The reaction [C4H10O3P]H* + HfCl4 → [C4H10O3P]HfCl3* + HCl at a full inhibitor layer of butylphosphonic acid (bound by BuPO3H2 + OH* → PC4H10O3* + H2O; 3.4 per nm²) on amorphous TiO2 film surface with an areal OH density of 4.1/nm² (1.46 nm² supercell) was studied in r2SCAN+rVV10 (remark: an unconfirmed saddle; one patch of a glass that a learned potential made), where its d_TS(H–Cl), reacting atoms equals 1.43 Å, its d_TS(Hf–O), reacting atoms equals 2.17 Å, its d_TS(O–H), reacting atoms equals 1.40 Å and its d_TS(Hf–Cl), reacting atoms equals 2.70 Å.
The reaction O-H* + HfCl4 → O-HfCl3* + HCl at a full inhibitor layer of butyl(dimethylamino)dimethylsilane (bound by SiMe2(nBu)(NMe2) + H* → SiC6H15* + C2H7N; 2.1 per nm²), less one molecule per cell, on amorphous SiO2 film surface with an areal OH density of 4.1/nm² (1.45 nm² supercell) was studied in r2SCAN+rVV10 (remark: one patch of a glass that a learned potential made; the slab has a lower form), where its d_TS(H–Cl), reacting atoms equals 1.43 Å, its d_TS(Hf–O), reacting atoms equals 2.04 Å, its d_TS(O–H), reacting atoms equals 1.39 Å and its d_TS(Hf–Cl), reacting atoms equals 2.74 Å.
The reaction O-H* + MoCl5 → O-MoCl4* + HCl at a full inhibitor layer of aniline (bound by aniline + OH* → C6H6N* + H2O; 2.3 per nm²), less one molecule per cell, on hydroxylated monoclinic ZrO2(-111) facet bearing 4.5 bridging OH groups per square nanometer (1.33 nm² supercell) was studied in r2SCAN+rVV10 (remark: its electronic state is in doubt), where its d_TS(H–Cl), reacting atoms equals 2.38 Å, its d_TS(Mo–O), reacting atoms equals 2.00 Å, its d_TS(O–H), reacting atoms equals 0.98 Å and its d_TS(Mo–Cl), reacting atoms equals 2.73 Å.
The reaction O-H* + MoO2Cl2 → O-MoO2Cl* + HCl at a full inhibitor layer of butyltrihydroxysilane (bound by Si(nBu)(OH)3 + OH* → SiC4H11O3* + H2O; 3.6 per nm²), less one molecule per cell, on amorphous Al2O3 film surface with an areal OH density of 7.2/nm² (1.11 nm² supercell) was studied in r2SCAN+rVV10 (remark: an unconfirmed saddle; one patch of a glass that a learned potential made; the slab has a lower form), where its d_TS(H–Cl), reacting atoms equals 1.87 Å, its d_TS(Mo–O), reacting atoms equals 3.14 Å, its d_TS(O–H), reacting atoms equals 1.01 Å and its d_TS(Mo–Cl), reacting atoms equals 3.54 Å.
Within r2SCAN+rVV10, the reaction [C8H17O3P]H* + MoCl5 → [C8H17O3P]MoCl4* + HCl at a full inhibitor layer of octylphosphonic acid (bound by OctPO3H2 + NH2* → PC8H18O3* + NH3; 4.3 per nm²), less one molecule per cell, on amorphous Si3N4 with 4.3 NH2 and 4.3 NH per nm² (1.16 nm² cell) (remark: an unconfirmed saddle; one patch of a glass that a learned potential made; the reference layer relaxed to a lower form; the slab has a lower form) is found to have a d_TS(H–Cl), reacting atoms of 1.41 Å, a d_TS(Mo–O), reacting atoms of 2.11 Å, a d_TS(O–H), reacting atoms of 1.49 Å and a d_TS(Mo–Cl), reacting atoms of 2.55 Å.
The reaction [C4H9O3P]H* + MoCl5 → [C4H9O3P]MoCl4* + HCl at a full inhibitor layer of butylphosphonic acid (bound by BuPO3H2 + OH* → PC4H10O3* + H2O; 4.7 per nm²) on amorphous Ta2O5 film surface with an areal OH density of 4.7/nm² (1.27 nm² supercell) was studied in r2SCAN+rVV10 (remark: an unconfirmed saddle; one patch of a glass that a learned potential made; the slab has a lower form), where its d_TS(H–Cl), reacting atoms equals 1.48 Å, its d_TS(Mo–O), reacting atoms equals 2.04 Å, its d_TS(O–H), reacting atoms equals 1.35 Å and its d_TS(Mo–Cl), reacting atoms equals 2.57 Å.
Within r2SCAN+rVV10, the reaction O-H* + MoCl5 → O-MoCl4* + HCl at a full inhibitor layer of (dimethylamino)trimethylsilane (bound by SiMe3(NMe2) + H* → SiC3H9* + C2H7N; 2.8 per nm²) on Cu2O(100) with bridging OH at an areal density of 5.6/nm², standing in for copper's native oxide (1.43 nm² supercell) (remark: an unconfirmed saddle) is found to have a d_TS(H–Cl), reacting atoms of 1.37 Å, a d_TS(Mo–O), reacting atoms of 1.81 Å, a d_TS(O–H), reacting atoms of 1.54 Å and a d_TS(Mo–Cl), reacting atoms of 2.90 Å.
The reaction O-H* + MoO2Cl2 → O-MoO2Cl* + HCl at a full inhibitor layer of 3-hexyne (bound by hexyne + H* → C6H11*; 2.5 per nm²) on amorphous HfO2 film surface with an areal OH density of 6.7/nm² (1.19 nm² supercell) was studied in r2SCAN+rVV10 (remark: an unconfirmed saddle; one patch of a glass that a learned potential made), where its d_TS(H–Cl), reacting atoms equals 1.48 Å, its d_TS(Mo–O), reacting atoms equals 1.84 Å, its d_TS(O–H), reacting atoms equals 1.30 Å and its d_TS(Mo–Cl), reacting atoms equals 2.95 Å.
The reaction [C4H9O3P]H* + HfCl4 → [C4H9O3P]HfCl3* + HCl at a full inhibitor layer of butylphosphonic acid (bound by BuPO3H2 → PC4H10O3* + H*; 3.8 per nm²) on bare C54-TiSi2(001) (1.57 nm² cell) was studied in r2SCAN+rVV10 (remark: the slab has a lower form), where its d_TS(H–Cl), reacting atoms equals 1.33 Å, its d_TS(Hf–O), reacting atoms equals 2.13 Å, its d_TS(O–H), reacting atoms equals 1.70 Å and its d_TS(Hf–Cl), reacting atoms equals 2.77 Å.